Simulation summary

F out-diffusion at the Si/Ti-terminated Ti5Si3(0001) surface, the most weakly bound atom of an adsorbed layer of 4.2 F atoms/nm² (2 per cell), with the others left on the surface, from its most stable site up to 2.15 Å deep to that on the surface by r2SCAN+rVV10 + harmonic transition-state theory on rescaled rev-vdW-DF2 geometries and vibrations (remark: not checked against measurements; the slab may have a lower magnetic state; run without spin, though it may be magnetic; the saddle leads to a state with another adatom moved) -> log10 of the rate constant in s⁻¹ (200 °C) 1.2, log10 of the rate constant in s⁻¹ (300 °C) 3.2, log10 of the rate constant in s⁻¹ (400 °C) 4.6
N diffusion into the Ru(10-10) surface, the most weakly bound atom of an adsorbed layer of 4.3 N atoms/nm² (3 per cell), with the others left on the surface, from its most stable site on the surface to that up to 2.15 Å deep by RPBE + harmonic transition-state theory on rescaled rev-vdW-DF2 geometries and vibrations (remark: not checked against measurements) -> log10 of the rate constant in s⁻¹ (200 °C) -4.6, log10 of the rate constant in s⁻¹ (300 °C) -1.6, log10 of the rate constant in s⁻¹ (400 °C) 0.6